First-principles data

| Formula | Case | Theory | Remark | Result |
|---|---|---|---|---|
| non-crystalline SiO2 with 4.1 surface OH groups per square nanometer | reaction O-H* + ZnEt2 → O-ZnEt* + C2H6 (ZnEt2 = diethylzinc) at a full inhibitor layer of (dimethylamino)trimethylsilane (bound by SiMe3(NMe2) + H* → SiC3H9* + C2H7N; 2.8 per nm²), less one molecule per cell,, lateral cell area: 1.45 nm² | ωB97M-V//r2SCAN+rVV10 | not checked against measurements; one patch of a glass that a learned potential made; the slab has a lower form | transition-state energy (relative to the separated reactants) 0.28 eV; activation barrier (from the adsorbed state) 1.11 eV; reaction energy (from the separated reactants to the adsorbed products) -1.70 eV; reaction energy (from the separated reactants to the separated products) -1.34 eV |
| bare Cu(111) slab | reaction HfCp(NMe2)3 → Hf(C5H5)(NMe2)2* + NMe2* (HfCp(NMe2)3 = (cyclopentadienyl)tris(dimethylamido)hafnium) at a full inhibitor layer of 1-octanethiol (bound by OctSH → C8H17S* + ½ H2; 6.1 per nm²), less one molecule per cell,, lateral cell area: 1.48 nm² | r2SCAN+rVV10 | not checked against measurements; a lower path may exist; a surface atom is drawn up, over an unknown barrier; an inhibitor lifts off the surface, over an unknown barrier; from a constrained structure, not a true saddle; includes a rearrangement of the surface; the inhibitors move aside, over an unknown barrier | transition-state energy (relative to the separated reactants) 6.39 eV; activation barrier (from the adsorbed state) 6.96 eV; shift of the transition-state energy by the inhibitor (inhibited less uninhibited surface, each at its best site) 7.16 eV |
| non-crystalline Si3N4 with 4.3 surface NH2 and 4.3 surface NH per square nanometer | reaction N-H* + Hf(NMe2)4 → N-Hf(NMe2)3* + HNMe2 (Hf(NMe2)4 = tetrakis(dimethylamido)hafnium) at a full inhibitor layer of hexafluoroacetylacetone (enol) (bound by Hhfac + NH2* → C5HO2F6* + NH3; 1.7 per nm²), lateral cell area: 1.16 nm² | rev-vdW-DF2//r2SCAN+rVV10 | not checked against measurements; its edge-sharing tetrahedra may be unusually reactive; one patch of a glass that a learned potential made; the slab has a lower form | transition-state energy (relative to the separated reactants) 1.63 eV; activation barrier (from the adsorbed state) 2.20 eV; shift of the transition-state energy by the inhibitor (inhibited less uninhibited surface, each at its best site) 2.26 eV; reaction energy (from the separated reactants to the separated products) 1.79 eV |
| non-crystalline Al2O3 with 7.2 surface OH groups per square nanometer | reaction Ru(tmm)(CO)3 → Ru(tmm)(CO)2* + CO (Ru(tmm)(CO)3 = tricarbonyl(trimethylenemethane)ruthenium) at a full inhibitor layer of (dimethylamino)trimethylsilane (bound by SiMe3(NMe2) + H* → SiC3H9* + C2H7N; 2.7 per nm²), lateral cell area: 1.11 nm² | HSE06-D3(BJ)//r2SCAN+rVV10 | not checked against measurements; a higher saddle may lie on the way; from a constrained structure, not a true saddle; one patch of a glass that a learned potential made; the slab has a lower form | transition-state energy (relative to the separated reactants) 2.62 eV; activation barrier (from the adsorbed state) 3.32 eV; shift of the transition-state energy by the inhibitor (inhibited less uninhibited surface, each at its best site) 1.86 eV |
| organosilicate glass (SiCOH) with two methyl groups to three Si (modelled as Si27C18O45H54) | reaction Si-O + HF → Si-F + H-O of one molecule with one Si-O bond, at one 1.64 Å bond picked for a low product, with the attacked Si bonded to 3 O and 1 C, and the leaving O to 2 Si at an angle of 134° to the bond | r2SCAN on r2SCAN+rVV10 geometries | barely checked against measurements; the glass is a bond-switching model; probably about 0.2 eV too low, to judge by coupled cluster on molecules | transition-state energy (relative to the free gas and the empty glass) 0.89 eV; activation barrier (from the molecule's lowest state beside the bond) 1.16 eV |
| non-crystalline HfO2 with 6.7 surface OH groups per square nanometer | reaction O-H* + HfCl4 → O-HfCl3* + HCl at a full inhibitor layer of butylphosphonic acid (bound by BuPO3H2 + OH* → PC4H10O3* + H2O; 3.3 per nm²), lateral cell area: 1.19 nm² | rev-vdW-DF2//r2SCAN+rVV10 | not checked against measurements; one patch of a glass that a learned potential made; the top may be a constrained point on the way into the layer | transition-state energy (relative to the separated reactants) -0.07 eV; activation barrier (from the adsorbed state) 0.87 eV; shift of the transition-state energy by the inhibitor (inhibited less uninhibited surface, each at its best site) 1.24 eV |
| bare Mo(110) slab | reaction Si(OH)(OtBu)3 → Si(OH)(OtBu)2* + OtBu* (Si(OH)(OtBu)3 = tris(tert-butoxy)(hydroxy)silane), lateral cell area: 1.12 nm² | r2SCAN+rVV10 | this method missed its lab check on barriers; crowded by its periodic images | transition-state energy (relative to the separated reactants) -1.68 eV |
| wurtzite-type CoO(0001) surface with a bridging OH coverage of 5.7 nm⁻² (model of the native oxide of Co) | reaction O-H* + Ru(EtCp)2 → O-Ru(EtCp)* + EtCpH (Ru(EtCp)2 = bis(ethylcyclopentadienyl)ruthenium) at a full inhibitor layer of aniline (bound by aniline + OH* → C6H6N* + H2O; 3.6 per nm²), lateral cell area: 1.40 nm² | r2SCAN+rVV10 | not checked against measurements; a higher saddle may lie on the way; an unconfirmed saddle; other bonds change too | transition-state energy (relative to the separated reactants) 2.55 eV; activation barrier (from the adsorbed state) 3.31 eV; shift of the transition-state energy by the inhibitor (inhibited less uninhibited surface, each at its best site) 1.71 eV |
| bare Ru(0001) slab | reaction Ru(tmm)(CO)3 → Ru(tmm)(CO)3* (between the inhibitors; Ru(tmm)(CO)3 = tricarbonyl(trimethylenemethane)ruthenium) at a full inhibitor layer of butylamine (bound by BuNH2 → C4H10N* + ½ H2; 2.5 per nm²), lateral cell area: 1.57 nm² | rev-vdW-DF2//r2SCAN+rVV10 | not checked against measurements; the inhibitors move aside, over an unknown barrier; the top may be a constrained point on the way into the layer | transition-state energy (relative to the separated reactants) 0.69 eV; activation barrier (from the adsorbed state) 1.22 eV |
| bare W(110) slab | reaction HfCl4 → HfCl3* + Cl* at a full inhibitor layer of hexafluoroacetylacetone (enol) (bound by Hhfac → C5HO2F6* + ½ H2; 2.0 per nm²), less one molecule per cell,, lateral cell area: 1.48 nm² | rev-vdW-DF2//r2SCAN+rVV10 | not checked against measurements | transition-state energy (relative to the separated reactants) -2.12 eV; shift of the transition-state energy by the inhibitor (inhibited less uninhibited surface, each at its best site) 0.50 eV; reaction energy (from the separated reactants to the adsorbed products) -2.31 eV |
| amorphous InGaZnO4 with 6.9 OH per nm² | reaction MoO2Cl2 → MoO2Cl* + Cl* at a full inhibitor layer of butanethiol (bound by BuSH + OH* → C4H9S* + H2O; 5.2 per nm²), 1.16 nm² cell | r2SCAN+rVV10 | not checked against measurements; an unconfirmed saddle; one patch of a glass that a learned potential made; the slab has a lower form | transition-state energy (relative to the separated reactants) 0.09 eV; activation barrier (from the adsorbed state) 0.53 eV |
| Ta2O5 in non-crystalline form | reaction Ta-O + HF → Ta-F + H-O of one molecule with one Ta-O bond, 2 typical bonds, averaged | r2SCAN on r2SCAN+rVV10 geometries | barely checked against measurements; a learned potential made the glass; probably about 0.2 eV too low, to judge by coupled cluster on molecules; the search is unsure in glasses with a metal; many such bonds gave no path; the molecule may have easier ways to react; at some sites the attacked bond doesn't fully break; at some sites a higher saddle may lie on the way | transition-state energy (relative to the free gas and the empty glass) 1.52 eV |
| bare TiN(100) surface | reaction [C2F3O2]* + MoO2Cl2 → Cl* + [C2F3O2]MoO2Cl* at a full inhibitor layer of CF3COOH (bound by CF3COOH → C2O2F3* + ½ H2; 5.6 per nm²), lateral cell area: 1.78 nm² | rev-vdW-DF2//r2SCAN+rVV10 | not checked against measurements; from a constrained structure, not a true saddle | transition-state energy (relative to the separated reactants) 3.52 eV; activation barrier (from the adsorbed state) 3.73 eV |
| amorphous MoO3 with 4.1 OH/nm² (model of the native oxide on Mo) | reaction Ru(dmbd)(CO)3 → C9H9O3Ru* + H* (by C-H scission; Ru(dmbd)(CO)3 = tricarbonyl(2,3-dimethylbutadiene)ruthenium), lateral cell area: 1.46 nm² | HSE06-D3(BJ)//r2SCAN+rVV10 | r2SCAN+rVV10 missed its lab check on barriers; from a constrained structure, not a true saddle; one patch of a glass that a learned potential made | transition-state energy (relative to the separated reactants) 0.45 eV |
| hydroxylated m-ZrO2(-111) surface (4.5 bridging OH/nm²) | reaction O-H* + MoCl5 → O-MoCl4* + HCl at a full inhibitor layer of (dimethylamino)trimethylsilane (bound by SiMe3(NMe2) + H* → SiC3H9* + C2H7N; 3.0 per nm²), less one molecule per cell,, lateral cell area: 1.33 nm² | optB88-vdW//r2SCAN+rVV10 | not checked against measurements; from a constrained structure, not a true saddle | transition-state energy (relative to the separated reactants) -1.63 eV; activation barrier (from the adsorbed state) 0.35 eV; shift of the transition-state energy by the inhibitor (inhibited less uninhibited surface, each at its best site) 0.25 eV |